r2SCAN+rVV10 run on Cl-adsorbed ZrN(100) (θ = 7.2 Cl/nm², initially adsorbate-free surface), 0.84 nm² cell finished: work function = 5.81 eV, change in work function from the unmodified surface = 3.53 eV
transition-state theory on RPBE//r2SCAN+rVV10 run on otherwise clean Si(001)-(2×1) surface whose top layer is Ge, reaction CH2* → CH* + H* (decomposition of an adsorbed fragment; the group's H moves to a surface Ge atom that is three or more bonds from its site) bridging neighbouring atoms of two dimers in one row (Ge and Ge), 2.36 nm² cell (remark: r2SCAN+rVV10 missed its lab check on barriers; a state with two lone dangling bonds may have a lower, spin-polarized form; the surface rearranged as it relaxed) finished: log10 of the rate constant of crossing the barrier in s⁻¹ (400 °C) = -3.5, log10 of the rate constant of crossing the barrier in s⁻¹ (600 °C) = 0.4, log10 of the rate constant of crossing the barrier in s⁻¹ (800 °C) = 2.8, log10 of the rate constant of crossing the barrier in s⁻¹ (1000 °C) = 4.5
harmonic transition-state theory on RPBE//rev-vdW-DF2 run on reaction Ru(EtCp)(dmpd)* → Ru(CH3C(CH)CHC(CH2)CH3)(EtCp)* + H* on Ru(10-15) precovered with 1.2 (EtCp) per nm², 1.69 nm² cell, dmpd: 2,4-dimethylpentadienyl (remark: may be too fast, as any rise to the separated fragments isn't counted) finished: log10 of the forward rate constant in s⁻¹ (200 °C) = 10.3, log10 of the forward rate constant in s⁻¹ (300 °C) = 10.7, log10 of the forward rate constant in s⁻¹ (400 °C) = 11.0, log10 of the reaction probability per collision from the gas (300 °C, if the layer doesn't block it) = -0.9
HSE06-D3(BJ)//r2SCAN+rVV10 with a ωB97M-V cluster correction run on (2×1)-reconstructed Si(100) surface with each dimer atom capped by a single F, etch step (*Si)2SiF2 + Cl2(g) → (*Si)SiClF2 + *SiCl (Cl2 breaking the Si-Si back bond; once the site has reacted with 1 F2), 1.18 nm² cell (remark: not checked against measurements) finished: adsorption energy before reaction (negative if bound) = -0.22 eV